DFT results

r2SCAN gives an N dangling bond (backed by two Si) with added H near the interface of SiO2 on Si3N4 (model 2) (5.1 Å into the amorphous Si3N4 from interface 1) (remark: one site in one model; shallow levels aren't counted; a lower structure may be missing) a stable charge across the gap of amorphous Si3N4 of 0.00 e.
PBEsol on r2SCAN geometries predicts that interstitial Mn in Ni3Si (trinickel silicide) (Pm-3m) (remark: not checked against measurements; it pushes an atom of Ni off its site) has a solution energy (against bulk Mn) of 4.06 eV.
HSE06 on r2SCAN geometries gives a Zn atom (bonded to 5 O; 2.69 Å from the defect) at an O vacancy (charge 0; the missing O was bonded to 2 Ga and 1 Zn; nearest metals Ga at 1.2 Å, Ga at 1.7 Å, Zn at 2.7 Å, Ga at 3.1 Å and Zn at 3.3 Å) in amorphous Ga-Zn-O with Ga:Zn = 1:1 (remark: such values missed their lab check; a learned potential made the glass) a quadrupole coupling C_Q of ⁶⁷Zn of -30.5 MHz.
HSE06 gives B-site Be complexed with B-site Be in h-boron nitride (P63/mmc) (at the measured lattice, charge +1, spin 3/2, about C1 symmetry, nucleus: N with 2 B at 1.46 Å and 1 Be at 1.67 Å, 2.55 Å from the atom with the most spin) a principal ¹⁴N hyperfine value (smallest in size) of -0.05 MHz, a principal ¹⁴N hyperfine value (middle in size) of -1.01 MHz, a principal ¹⁴N hyperfine value (largest in size) of 30.2 MHz and a core-polarization part of the isotropic ¹⁴N hyperfine coupling of -10.5 MHz.
PBEsol on HSE06 geometries predicts that O-site F complexed with Hf-site La in monoclinic hafnia (P21/c) (charge +1, spin 1/2, on the O site with 3 Hf at a mean 2.08 Å, about C1 symmetry, nucleus: La with 6 O at 2.28 to 2.43 Å and 1 F at 2.32 Å, part of the defect, 2.35 Å from the atom with the most spin) has a net spin on the atom (in its Voronoi cell) of 0.029 electrons.
HSE06 on r2SCAN geometries gives a Zn atom (with a share of the trapped electrons; neighbours O at 1.93, 2.00 and 2.12 Å; nearest metal Ga at 2.58 Å; 1.67 Å from the defect) at an O vacancy with one H 2.4 Å away (charge -1; as H on metal; the missing O was bonded to 2 Ga and 1 Zn; the metals nearest to the vacant site are Ga at 1.5 Å, Zn at 1.7 Å, Ga at 2.1 Å, Ga at 2.6 Å and Ga at 2.9 Å) in amorphous Ga-Zn-O with Ga:Zn = 5:1 (remark: such values missed their lab check; a learned potential made the glass; metals trap two of the electrons; the sign means little, as η is near 1) a quadrupole coupling C_Q of ⁶⁷Zn of -13.5 MHz and a field-gradient asymmetry η of 0.98.
HSE06 on r2SCAN+rVV10 geometries gives tetragonal P42/nmc Hf0.5Zr0.5O2 co-doped with Y on 6.25% of cation sites and H on 3.12% of anion sites (σ = 0, single SQS configuration, Hf15Zr15Y2O62H2) (remark: the same calculation in r2SCAN+rVV10 missed its lab check) an energy relative to the polar Pca21 phase of 42.1 meV per formula unit.
HSE06 ΔSCF on r2SCAN+rVV10 geometries gives a W atom (bonded to 6 F, and to N of the surface) of intact adsorbed WF6 on a-Si3N4 carrying 4.3 F and 4.3 NH per square nanometre (surface coverage 0.86 nm⁻²) (remark: not checked against measurements; one small patch, and a learned potential made the glass; the surface is metastable, as it has a lower form; at best metastable, as a reacted form is lower; less sure, as electrons probably drifted into a level that the hole pulls down; less sure for a transition metal in a compound) a core-level W 4f7/2 binding-energy shift (relative to W bonded to 6 F in gaseous WF6) of -3.26 eV.
HSE06 ΔSCF on r2SCAN+rVV10 geometries gives a W atom (in F5W; bonded to 5 F, and to 2 O of the surface) of the adsorbed product of the step WF6 → WF5* + F* on clean (100) surface of MgO (surface coverage 0.71 nm⁻²) (remark: its lab check passed, but had no case like this; its calibration, in a metal, may not carry over; the product may have lower forms; less sure, as electrons probably drifted into a level that the hole pulls down; less sure for a transition metal in a compound) a core-level W 4f7/2 binding energy (from the vacuum level of the adsorbate-free surface, calibrated to one measured line) of 41.31 eV.
PBEsol on r2SCAN geometries gives interstitial W in a-SiOₓ with stoichiometry parameter x = 1.5 (in charge state +2, E_F = (E_VBM + E_CBM)/2, averaged over the most favourable site per cell) (remark: not checked against measurements; the glass is a bond-switching model; the glass settled further in some cells) a solution energy (against bulk W) of 6.89 eV and a solution energy (against a free W atom) of -2.25 eV.
HISS gives Si-site Ge complexed with interstitial Na in α-quartz silicon dioxide (P3221) (total magnetic moment 0 μB for q = +1 and 1 μB for q = 0, metastable configuration at q = 0) (remark: one charge is never the lowest (negative U); this method missed its lab check) a transition level above valence band (+1/0) of 7.02 eV and a transition level below conduction band (+1/0) of 1.96 eV.
rev-vdW-DF2 predicts that Mo(CH2CHCH2)Cp(CO)2 adsorbed on Mo(321) precovered with 1.8 (Cp) per nm² (in-plane cell area 1.67 nm²) (remark: an adsorbate's ring lies on the surface, and has nearly left its metal; it may split as it lands) has a net Bader charge on the adsorbate of -3.22 e, a work function change on adsorption of -0.09 eV and a highest harmonic wavenumber of the adsorbate of 3154 cm-1.
DD-PBE0 on HSE06 geometries gives Sb on N's site in wurtzite AlN (P63mc) (charge +3, spin 3/2, about C3v symmetry, nucleus: N with 4 Al at 1.82 to 1.91 Å, 3.42 Å from the atom with the most spin, mean of 3 alike) (remark: the ground state is unsure) an isotropic ¹⁴N hyperfine coupling a of 1.97 MHz, an axial ¹⁴N hyperfine coupling b (A∥ = a + 2b) of 0.98 MHz, a quadrupole coupling eQVzz/h of ¹⁴N of 0.26 MHz and a net spin on the atom (in its Voronoi cell) of 0.052 electrons.
harmonic transition-state theory on r2SCAN+rVV10//rev-vdW-DF2 predicts that the reaction Co(Me-amd)2* → Co(Me-amd)* + Me-amd* on Co/Si-terminated CoSi2(110) (Me-amd: N,N'-dimethylacetamidinate) (remark: the same calculation in rev-vdW-DF2 missed its lab check on barriers; may be bound too weakly, as this method favours another spin; DFT didn't follow the whole path) has a log10 of the forward rate constant in s⁻¹ (200 °C) of 5.7, a log10 of the forward rate constant in s⁻¹ (300 °C) of 6.9, a log10 of the forward rate constant in s⁻¹ (400 °C) of 7.7, a log10 of the backward rate constant in s⁻¹ (300 °C, per site at unit coverages) of -16.3 and a log10 of the reaction probability per collision from the gas (300 °C) of 0.0.
r2SCAN+rVV10 predicts that polar orthorhombic (Pca21) HfO2 with Y on 6.25% of the cation sites and Ta on 6.25% of the cation sites (film orientation (001), biaxial strain 0%, one Hf28Y2Ta2O64 SQS, switching path: uniform, polar ↔ spacer layer swap) has a mean travel of the anions relative to the cations of 0.569 Å and an effective charge of an anion over its travel of -1.95 e.
DD-PBE0 predicts that hydrogen interstitial (H_i) in amorphous In-Ga oxide with In:Ga = 1:5 (model 3 (180 atoms/cell)) (remark: a learned potential made the glass; the activation energy is too high, to judge by measurements) has a long-range migration barrier from the deepest site (charge +1) of 1.62 eV.
r2SCAN on rescaled RPBE geometries predicts that the bound vacancy–phosphorus pair in Ni (nickel) (Fm-3m) (ferromagnetic phase exposed to P2 at 1 bar, equilibrated vacancy population, in the absence of compound formation) (remark: not checked against measurements; this functional tends to overestimate metals' moments; beyond the dilute limit, so only a formal value) has a log10 of the solubility in P atoms per host atom (100 °C) of 18.3, a log10 of the solubility in P atoms per host atom (400 °C) of 8.5 and a log10 of the solubility in P atoms per host atom (800 °C) of 4.0.
rev-vdW-DF2 gives a bilayer of GaSe-type GaInS2 (S-Ga-In-S from the bottom) on GaSe in AbbA BaaB stacking (stacking order: bottom → top, anions: uppercase, in-plane lattices: strained to match) (remark: not checked against measurements) a valence band maximum relative to the vacuum above of -6.205 eV and a conduction band minimum relative to the vacuum above of -4.949 eV.
r2SCAN predicts that an O atom (bonded to 4 In; 3.80 Å from the defect) at interstitial H (charge -1; as a hydroxyl; nearest metals Ga at 2.3 Å, In at 2.4 Å, In at 2.5 Å, In at 2.7 Å and In at 2.8 Å) in amorphous In-Ga-O with In:Ga = 2:1 (remark: such values missed their lab check; a learned potential made the glass; it may ionize in a larger cell; metals trap two of the electrons, and in HSE06 such forms are almost never as stable as charge +1) has a quadrupole coupling C_Q of ¹⁷O of -1.32 MHz and a field-gradient asymmetry η of 0.76.
RPBE//rev-vdW-DF2 gives SiHCl2 adsorbed on Si-terminated tetragonal MoSi2(112) precovered with 6.5 Br per nm² (1.24 nm² cell) (remark: the same calculation in rev-vdW-DF2 missed its lab check on clean surfaces; the surface itself rearranges; the layer rearranges into a higher form than its reference, and a lower one may exist; an adsorbed state may be short-lived; the layer has a lower arrangement that the search missed) a change in adsorption energy from the clean surface (positive if weaker) of 1.89 eV.
HSE06 ΔSCF gives an added Cl atom (bonded to 1 Hf at 2.50 Å and 1 Zr at 2.50 Å with an angle of 104°; 0.1 Å into the amorphous SiO2 from the interface) at an O vacancy with added Cl (charge +1; 0.1 Å into the amorphous SiO2 from the interface) in a stack of orthorhombic Hf0.5Zr0.5O2(100)/amorphous SiO2 stack (remark: atoms' shifts narrowly missed their lab check; one small model of the interface; the alloy is an ordered stand-in) a core-level Cl 2p3/2 binding energy (from the valence band maximum of orthorhombic Hf0.5Zr0.5O2, calibrated to one measured line) of 195.97 eV.
r2SCAN+rVV10 gives a gain peak (mostly the bend of CH bonded to two C and N) in the infrared difference spectrum (after less before, reacting groups only, field normal to the surface, 20 cm-1 line width) of the step SiH3(NiPr2) → SiH3* + NiPr2* on clean (0001) surface of ruthenium (in-plane cell area of 1.0 nm²) (remark: not checked against measurements; the product may have lower forms) an infrared intensity gained (per cell, as that of one line of the same height) of 13 km/mol.
HSE06 predicts that an O atom (bonded to 1 H at 0.98 Å, 1 Si at 1.67 Å and 1 Zn at 2.13 Å; bonded to the added H; 0.1 Å into the amorphous InGaZnO4 from the interface) at an O vacancy with added H (charge +3; 0.6 Å into the amorphous InGaZnO4 from the interface) in a stack of amorphous InGaZnO4 capped with amorphous SiO2 (model no. 2) (remark: one small model of the interface; includes a wider rearrangement of the stack; atoms move off their sites; the passivant doesn't stay bonded at the defect) has an intrinsic-atomic-orbital (IAO) charge of O (ground state) of -0.89 e.
r2SCAN-D4//ωB97X-D3(BJ) predicts that the reactant complex of the gas-phase ligand exchange In(CH3)2F + Al(CH3)3 → In(CH3)3 + Al(CH3)2F (singlet) (remark: not checked against measurements) has an enthalpy at 298 K relative to the separated reactants of -44.5 kJ/mol.